DFT results

Calculations on ScTaO$_{4}$ (scandium tantalate) [I-4m2, tetragonal] (temperature: 300) with Boltzmann equation in r²SCAN yield an orientation-averaged phonon thermal conductivity at room temperature from r²SCAN Boltzmann transport calculations of 12.38 W m⁻¹ K⁻¹, a smallest eigenvalue of the κ$_{L}$ tensor at room temperature (r2SCAN-BTE) of 4.63 W m⁻¹ K⁻¹, a ratio of maximum to minimum directional lattice thermal conductivity at room temperature from the Boltzmann transport equation with the r2SCAN functional of 3.51, an average phonon linewidth-to-frequency ratio at room temperature from the Boltzmann transport equation with r2SCAN of 1.90 % and a relative coherence contribution to the lattice thermal conductivity at room temperature (BTE, r2SCAN) of 2.32 %.
Calculations on ZnBeSe$_{2}$ [I-42d, tetragonal] (temperature: 300) with Boltzmann equation in r²SCAN+rVV10 yield an orientation-averaged phonon thermal conductivity at room temperature from r²SCAN Boltzmann transport calculations of 18.53 W m⁻¹ K⁻¹, a minimum over directions of the lattice thermal conductivity (LTC) at room temperature using r²SCAN with a dispersion correction of 18.2 W m⁻¹ K⁻¹, a ratio of maximum to minimum directional lattice thermal conductivity at room temperature from the Boltzmann transport equation with the r2SCAN functional of 1.03, an average phonon linewidth-to-frequency ratio at room temperature from the Boltzmann transport equation with r2SCAN of 0.50 % and a relative coherence contribution to the lattice thermal conductivity at room temperature (BTE, r2SCAN) of 1.00 %.
With Boltzmann equation in r²SCAN, we obtain for HfSnTe3 [Fddd] (temperature: 300) an orientation-averaged phonon thermal conductivity at room temperature from r²SCAN Boltzmann transport calculations of 1.17 W m⁻¹ K⁻¹, a smallest eigenvalue of the κ$_{L}$ tensor at room temperature (r2SCAN-BTE) of 0.80 W m⁻¹ K⁻¹, a ratio of maximum to minimum directional lattice thermal conductivity at room temperature from the Boltzmann transport equation with the r2SCAN functional of 2.01, an average phonon linewidth-to-frequency ratio at room temperature from the Boltzmann transport equation with r2SCAN of 2.98 % and a relative coherence contribution to the lattice thermal conductivity at room temperature (BTE, r2SCAN) of 12.68 %.
Calculations on TmOI [P4/nmm] (temperature: 300) with Boltzmann equation in r²SCAN+rVV10 yield an orientation-averaged phonon thermal conductivity at room temperature from r²SCAN Boltzmann transport calculations of 6.01 W m⁻¹ K⁻¹, a smallest eigenvalue of the κ$_{L}$ tensor at room temperature (r2SCAN-BTE) of 0.65 W m⁻¹ K⁻¹, a ratio of maximum to minimum directional lattice thermal conductivity at room temperature from the Boltzmann transport equation with the r2SCAN functional of 13.29, an average phonon linewidth-to-frequency ratio at room temperature from the Boltzmann transport equation with r2SCAN of 1.70 % and a relative coherence contribution to the lattice thermal conductivity at room temperature (BTE, r2SCAN) of 2.00 %.
With Boltzmann equation in r²SCAN, we obtain for Sc2Te3 [Fddd] (temperature: 300) an orientation-averaged phonon thermal conductivity at room temperature from r²SCAN Boltzmann transport calculations of 3.20 W m⁻¹ K⁻¹, a smallest eigenvalue of the κ$_{L}$ tensor at room temperature (r2SCAN-BTE) of 3.01 W m⁻¹ K⁻¹, a ratio of maximum to minimum directional lattice thermal conductivity at room temperature from the Boltzmann transport equation with the r2SCAN functional of 1.13, an average phonon linewidth-to-frequency ratio at room temperature from the Boltzmann transport equation with r2SCAN of 1.84 % and a relative coherence contribution to the lattice thermal conductivity at room temperature (BTE, r2SCAN) of 6.15 %.
With Boltzmann equation in r²SCAN, we obtain for ZnSi$_{7}$P$_{2}$ [P-4m2, tetragonal] (temperature: 300, grain: 20) an orientation-averaged phonon thermal conductivity at room temperature from r²SCAN Boltzmann transport calculations of 37.97 W m⁻¹ K⁻¹, a smallest eigenvalue of the κ$_{L}$ tensor at room temperature (r2SCAN-BTE) of 19.97 W m⁻¹ K⁻¹, a ratio of maximum to minimum directional lattice thermal conductivity at room temperature from the Boltzmann transport equation with the r2SCAN functional of 2.35, an average phonon linewidth-to-frequency ratio at room temperature from the Boltzmann transport equation with r2SCAN of 0.45 %, a relative coherence contribution to the lattice thermal conductivity at room temperature (BTE, r2SCAN) of 1.10 % and a direction-averaged κ$_{L}$ (r2SCAN, 300 K, 20 nm grains) of 7.31 W m⁻¹ K⁻¹.
Calculations on BeAl$_{2}$SiO$_{6}$ [P4$_{2}$/nmc, tetragonal] (temperature: 300) with Boltzmann equation in r²SCAN yield an orientation-averaged phonon thermal conductivity at room temperature from r²SCAN Boltzmann transport calculations of 38.59 W m⁻¹ K⁻¹, a smallest principal value of the lattice thermal conductivity tensor at room temperature calculated with the r²SCAN functional of 25.2 W m⁻¹ K⁻¹, a ratio of maximum to minimum directional lattice thermal conductivity at room temperature from the Boltzmann transport equation with the r2SCAN functional of 1.79, an average phonon linewidth-to-frequency ratio at room temperature from the Boltzmann transport equation with r2SCAN of 0.47 % and a relative coherence contribution to the lattice thermal conductivity at room temperature (BTE, r2SCAN) of 2.68 %.
Calculations on W$_{5}$MoTe$_{12}$ [P-62m, hexagonal] (temperature: 300) with Boltzmann equation in r²SCAN+rVV10 (remark: relaxed again to a c axis 6% shorter than its try's) yield an orientation-averaged phonon thermal conductivity at room temperature from r²SCAN Boltzmann transport calculations of 16.57 W m⁻¹ K⁻¹, a smallest eigenvalue of the κ$_{L}$ tensor at room temperature (r2SCAN-BTE) of 2.12 W m⁻¹ K⁻¹, a ratio of maximum to minimum directional lattice thermal conductivity at room temperature from the Boltzmann transport equation with the r2SCAN functional of 11.23 and an average phonon linewidth-to-frequency ratio at room temperature from the Boltzmann transport equation with r2SCAN of 0.34 %.
Calculations on cinnabar-type HgSe [P3221] (temperature: 300) with Boltzmann equation in r²SCAN+rVV10 yield an orientation-averaged phonon thermal conductivity at room temperature from r²SCAN Boltzmann transport calculations of 0.67 W m⁻¹ K⁻¹, a smallest eigenvalue of the κ$_{L}$ tensor at room temperature (r2SCAN-BTE) of 0.59 W m⁻¹ K⁻¹, a ratio of maximum to minimum directional lattice thermal conductivity at room temperature from the Boltzmann transport equation with the r2SCAN functional of 1.40, an average phonon linewidth-to-frequency ratio at room temperature from the Boltzmann transport equation with r2SCAN of 4.13 % and a relative coherence contribution to the lattice thermal conductivity at room temperature (BTE, r2SCAN) of 14.08 %. Measurements on HgSe (F-43m) find a thermal conductivity of 0.01 W/(cm K), or 1 W/(m K) (300 K, lattice part).
With Boltzmann equation in r²SCAN, we obtain for zircon-type ZrSiO$_{4}$ (temperature: 300) an orientation-averaged phonon thermal conductivity at room temperature from r²SCAN Boltzmann transport calculations of 21.54 W m⁻¹ K⁻¹, a smallest principal value of the lattice thermal conductivity tensor at room temperature calculated with the r²SCAN functional of 20.2 W m⁻¹ K⁻¹, a ratio of maximum to minimum directional lattice thermal conductivity at room temperature from the Boltzmann transport equation with the r2SCAN functional of 1.20, an average phonon linewidth-to-frequency ratio at room temperature from the Boltzmann transport equation with r2SCAN of 0.90 % and a relative coherence contribution to the lattice thermal conductivity at room temperature (BTE, r2SCAN) of 2.00 %. As measured, ZrSiO4 (I41/amd) has a thermal conductivity of 6.1 W/(m K) (zircon, ceramic).
Calculations on Se$_{2}$S [C2, monoclinic] (temperature: 300) with Boltzmann equation in r²SCAN+rVV10 (remark: relaxed again to a volume 9% smaller than its try's) yield an orientation-averaged phonon thermal conductivity at room temperature from r²SCAN Boltzmann transport calculations of 1.82 W m⁻¹ K⁻¹, a smallest eigenvalue of the κ$_{L}$ tensor at room temperature (r2SCAN-BTE) of 0.68 W m⁻¹ K⁻¹, a ratio of maximum to minimum directional lattice thermal conductivity at room temperature from the Boltzmann transport equation with the r2SCAN functional of 5.70, an average phonon linewidth-to-frequency ratio at room temperature from the Boltzmann transport equation with r2SCAN of 2.93 % and a relative coherence contribution to the lattice thermal conductivity at room temperature (BTE, r2SCAN) of 2.64 %.
With Boltzmann equation in r²SCAN, we obtain for ordered Ge$_{0.25}$Si$_{0.75}$C [Pmn2$_{1}$, orthorhombic] (temperature: 300, grain: 20) an orientation-averaged phonon thermal conductivity at room temperature from r²SCAN Boltzmann transport calculations of 197.57 W m⁻¹ K⁻¹, a smallest eigenvalue of the κ$_{L}$ tensor at room temperature (r2SCAN-BTE) of 185.00 W m⁻¹ K⁻¹, a ratio of maximum to minimum directional lattice thermal conductivity at room temperature from the Boltzmann transport equation with the r2SCAN functional of 1.12, an average phonon linewidth-to-frequency ratio at room temperature from the Boltzmann transport equation with r2SCAN of 0.17 %, a relative coherence contribution to the lattice thermal conductivity at room temperature (BTE, r2SCAN) of 0.07 % and a direction-averaged κ$_{L}$ (r2SCAN, 300 K, 20 nm grains) of 13.2 W m⁻¹ K⁻¹.
With Boltzmann equation in r²SCAN+rVV10, we obtain for Si$_{4}$TeS$_{2}$ [Pmn2$_{1}$, orthorhombic] (temperature: 300) an orientation-averaged phonon thermal conductivity at room temperature from r²SCAN Boltzmann transport calculations of 8.72 W m⁻¹ K⁻¹, a smallest eigenvalue of the κ$_{L}$ tensor at room temperature (r2SCAN-BTE) of 1.51 W m⁻¹ K⁻¹, a ratio of maximum to minimum directional lattice thermal conductivity at room temperature from the Boltzmann transport equation with the r2SCAN functional of 11.70, an average phonon linewidth-to-frequency ratio at room temperature from the Boltzmann transport equation with r2SCAN of 0.68 % and a relative coherence contribution to the lattice thermal conductivity at room temperature (BTE, r2SCAN) of 0.88 %.
Calculations on Sn$_{3}$O$_{4}$ (tritin tetroxide) [P4$_{2}$/mbc, tetragonal] (temperature: 300) with Boltzmann equation in r²SCAN yield an orientation-averaged phonon thermal conductivity at room temperature from r²SCAN Boltzmann transport calculations of 7.11 W m⁻¹ K⁻¹, a smallest eigenvalue of the κ$_{L}$ tensor at room temperature (r2SCAN-BTE) of 5.33 W m⁻¹ K⁻¹, a ratio of maximum to minimum directional lattice thermal conductivity at room temperature from the Boltzmann transport equation with the r2SCAN functional of 2.00, an average phonon linewidth-to-frequency ratio at room temperature from the Boltzmann transport equation with r2SCAN of 1.67 % and a relative coherence contribution to the lattice thermal conductivity at room temperature (BTE, r2SCAN) of 4.29 %.
Calculations on Sc$_{2}$TeS$_{2}$ [Immm, orthorhombic] (temperature: 300) with Boltzmann equation in r²SCAN+rVV10 yield an orientation-averaged phonon thermal conductivity at room temperature from r²SCAN Boltzmann transport calculations of 6.58 W m⁻¹ K⁻¹, a smallest eigenvalue of the κ$_{L}$ tensor at room temperature (r2SCAN-BTE) of 4.56 W m⁻¹ K⁻¹, a ratio of maximum to minimum directional lattice thermal conductivity at room temperature from the Boltzmann transport equation with the r2SCAN functional of 1.74, an average phonon linewidth-to-frequency ratio at room temperature from the Boltzmann transport equation with r2SCAN of 3.15 % and a relative coherence contribution to the lattice thermal conductivity at room temperature (BTE, r2SCAN) of 2.40 %.
With Boltzmann equation in r²SCAN+rVV10, we obtain for MgAl$_{2}$Te$_{4}$ [Pmm2, orthorhombic] (temperature: 300) an orientation-averaged phonon thermal conductivity at room temperature from r²SCAN Boltzmann transport calculations of 6.29 W m⁻¹ K⁻¹, a minimum over directions of the lattice thermal conductivity (LTC) at room temperature using r²SCAN with a dispersion correction of 2.68 W m⁻¹ K⁻¹, a ratio of the largest to the smallest principal lattice thermal conductivity at room temperature in r2SCAN with van der Waals interactions of 3.5, a mean relative phonon linewidth at room temperature (dispersion-corrected r2SCAN) of 0.9 % and a relative coherence contribution to the lattice thermal conductivity at room temperature (BTE, r2SCAN) of 1.00 %.
Calculations on Sn$_{3}$SeS$_{2}$ [Pnma, orthorhombic] (temperature: 300) with Boltzmann equation in r²SCAN+rVV10 yield an orientation-averaged phonon thermal conductivity at room temperature from r²SCAN Boltzmann transport calculations of 1.65 W m⁻¹ K⁻¹, a smallest eigenvalue of the κ$_{L}$ tensor at room temperature (r2SCAN-BTE) of 1.11 W m⁻¹ K⁻¹, a ratio of maximum to minimum directional lattice thermal conductivity at room temperature from the Boltzmann transport equation with the r2SCAN functional of 2.27, an average phonon linewidth-to-frequency ratio at room temperature from the Boltzmann transport equation with r2SCAN of 2.12 % and a relative coherence contribution to the lattice thermal conductivity at room temperature (BTE, r2SCAN) of 10.88 %.
Calculations on LuSbTe$_{3}$ [R-3m, rhombohedral] (temperature: 300) with Boltzmann equation in r²SCAN+rVV10 yield an orientation-averaged phonon thermal conductivity at room temperature from r²SCAN Boltzmann transport calculations of 1.89 W m⁻¹ K⁻¹, an average phonon linewidth-to-frequency ratio at room temperature from the Boltzmann transport equation with r2SCAN of 2.30 % and a relative coherence contribution to the lattice thermal conductivity at room temperature (BTE, r2SCAN) of 7.64 %.
With Boltzmann equation in r²SCAN+rVV10, we obtain for CsRb2VTe4 [Pnma] (temperature: 300) an orientation-averaged phonon thermal conductivity at room temperature from r²SCAN Boltzmann transport calculations of 0.27 W m⁻¹ K⁻¹, a smallest eigenvalue of the κ$_{L}$ tensor at room temperature (r2SCAN-BTE) of 0.27 W m⁻¹ K⁻¹, a ratio of maximum to minimum directional lattice thermal conductivity at room temperature from the Boltzmann transport equation with the r2SCAN functional of 1.07, a mean relative phonon linewidth at room temperature (dispersion-corrected r2SCAN) of 5.3 % and a relative coherence contribution to the lattice thermal conductivity at room temperature (dispersion-corrected r2SCAN) of 39 %.
With Boltzmann equation in r²SCAN+rVV10, we obtain for chalcopyrite BeSnAs$_{2}$ [I-42d, tetragonal] (temperature: 300) an orientation-averaged phonon thermal conductivity at room temperature from r²SCAN Boltzmann transport calculations of 25.09 W m⁻¹ K⁻¹, a smallest eigenvalue of the κ$_{L}$ tensor at room temperature (r2SCAN-BTE) of 22.75 W m⁻¹ K⁻¹, a ratio of maximum to minimum directional lattice thermal conductivity at room temperature from the Boltzmann transport equation with the r2SCAN functional of 1.15, an average phonon linewidth-to-frequency ratio at room temperature from the Boltzmann transport equation with r2SCAN of 0.28 % and a relative coherence contribution to the lattice thermal conductivity at room temperature (BTE, r2SCAN) of 0.45 %.
Calculations on Hg$_{2}$Be$_{9}$Te$_{9}$ [P3m1, trigonal] (temperature: 300) with Boltzmann equation in r²SCAN yield an orientation-averaged phonon thermal conductivity at room temperature from r²SCAN Boltzmann transport calculations of 12.73 W m⁻¹ K⁻¹, a mean relative phonon linewidth at room temperature (r2SCAN) of 0.5 % and a relative coherence contribution to the lattice thermal conductivity at room temperature (BTE, r2SCAN) of 1.27 %.
With Boltzmann equation in r²SCAN, we obtain for ordered MgSe$_{0.5}$S$_{0.5}$ [P-4m2, tetragonal] (temperature: 300) an orientation-averaged phonon thermal conductivity at room temperature from r²SCAN Boltzmann transport calculations of 20.85 W m⁻¹ K⁻¹, a smallest principal value of the lattice thermal conductivity tensor at room temperature calculated with the r²SCAN functional of 17.8 W m⁻¹ K⁻¹, a ratio of maximum to minimum directional lattice thermal conductivity at room temperature from the Boltzmann transport equation with the r2SCAN functional of 1.26, an average phonon linewidth-to-frequency ratio at room temperature from the Boltzmann transport equation with r2SCAN of 0.70 % and a relative coherence contribution to the lattice thermal conductivity at room temperature (BTE, r2SCAN) of 0.33 %.
Calculations on CuGaSnTe$_{4}$ [I-4, tetragonal] (temperature: 300) with Boltzmann equation in r²SCAN yield an orientation-averaged phonon thermal conductivity at room temperature from r²SCAN Boltzmann transport calculations of 4.09 W m⁻¹ K⁻¹, a smallest eigenvalue of the κ$_{L}$ tensor at room temperature (r2SCAN-BTE) of 3.95 W m⁻¹ K⁻¹, a ratio of maximum to minimum directional lattice thermal conductivity at room temperature from the Boltzmann transport equation with the r2SCAN functional of 1.10, an average phonon linewidth-to-frequency ratio at room temperature from the Boltzmann transport equation with r2SCAN of 1.59 % and a relative coherence contribution to the lattice thermal conductivity at room temperature (BTE, r2SCAN) of 0.95 %.
With Boltzmann equation in r²SCAN, we obtain for LaGa(BO$_{3}$)$_{2}$ [R-3, rhombohedral] (temperature: 300) an orientation-averaged phonon thermal conductivity at room temperature from r²SCAN Boltzmann transport calculations of 4.04 W m⁻¹ K⁻¹, a smallest principal value of the lattice thermal conductivity tensor at room temperature calculated with the r²SCAN functional of 3.30 W m⁻¹ K⁻¹, a ratio of maximum to minimum directional lattice thermal conductivity at room temperature from the Boltzmann transport equation with the r2SCAN functional of 1.32, an average phonon linewidth-to-frequency ratio at room temperature from the Boltzmann transport equation with r2SCAN of 3.26 % and a relative coherence contribution to the lattice thermal conductivity at room temperature (BTE, r2SCAN) of 9.91 %.